Computed values

La2MgO6Pd (space group P21/c) / DD-r²SCANH with spin-orbit coupling / computed Eg: 3.8 eV
Ag7Pt4 (space group Cm) / DFT (PBEsol) / E_f: 0.0 eV atom⁻¹
Aurivillius-phase BBN / r2SCAN meta-GGA / D_calc: 7.67 g/cc / formation energy with respect to competing phases: 21 meV/atom / cohesive energy of the solid: 5.67 eV atom⁻¹
CuMnRbS2 (space group I-4m2) / HSE06 hybrid DFT / κ-weighted median phonon MFP (HSE06, BTE, 300 K): 14.2 nm / relative contribution of four-phonon processes to the scattering of heat-carrying modes at 300 K, from the Boltzmann transport equation with HSE06: 20.4 %
N4ThY3 (space group Cmmm), (201) slab / r2SCAN meta-GGA / surface energy: 1.1 J m⁻²
Cu2In2S5Zn (space group C2221) / r2SCAN meta-GGA / computed Eg: 0.6 eV
Al2SbAs (space group I-42d) / HSEsol (remark: without LO-TO splitting) / maximum zone-center phonon frequency (no LO-TO splitting): 373 cm-1
NdTa3O9 (space group P21/m) / r²SCAN+rVV10 (remark: 4f levels left out) / computed Eg: 3.0 eV
Cu4S3Tl (space group P4/mmm) / r2SCAN meta-GGA / D_calc: 6.58 g/cc / formation energy with respect to competing phases: 6 meV/atom / cohesive energy of the solid: 3.62 eV atom⁻¹ / DOS(EF): 0.45 per eV per atom
CdPt7Si2 (space group I4/mmm) / r2SCAN meta-GGA / modulus of rigidity: 65 GPa / elastic modulus: 178 GPa
MgCdSeS (space group P3m1) / AMSET without the carriers' screening of phonons (r²SCAN's bands fitted to HSE06's, with spin-orbit coupling) / POP share of the total electron scattering rate at 600 K (pure crystal): 96 % / thermoelectric power factor (PF) anisotropy ratio, best/worst axis, with electron doping optimised for the best axis (AMSET, T = 600 K): 1.0 / maximum n-type power factor along the best axis at 600 K (AMSET): 3.2 μW/(cm K²) / σ (AMSET, ne = 10¹⁹ cm⁻³, T = 600 K): 85 S/cm / AMSET-calculated mobility at 600 K for an electron concentration of 10¹⁹ cm⁻³: 53 cm²/Vs
BiS3Sb (space group Pnma), wavelength: 520, thickness: 2000, diameter: 20, bias: 3, gap: HSE06, bands: semilocal / a photodiode's simulation (drift-diffusion, with HSE06's gap and AMSET on r²SCAN's bands) / bandwidth (BW) as a photodiode: 1.92 GHz / quantum efficiency at a wavelength of 520 nm: 100 % / bandwidth-efficiency product: 1.92 GHz / J_sat: 582.6 A/cm²
GaAl3N4 (space group Pmn21) / an optimally tuned hybrid (PBE-based) / tuned short-range exact-exchange mixing parameter: 28.2 % / spread of the Wannier function used for tuning: 1.36 Å²
As3Ga3Ti10 (space group P-62m), (0001) slab / r2SCAN meta-GGA / surface energy: 1.7 J m⁻²
CuCd2AlS4 (space group I-4), temperature: 600, bands: hse06, carriers: holes, doping: 19 / perturbation theory (r²SCAN) / electronic contribution to the dielectric constant as entered in AMSET: 5.9
Ba2ReO5 (space group Pnma) / r2SCAN meta-GGA / E_f: -2.6 eV atom⁻¹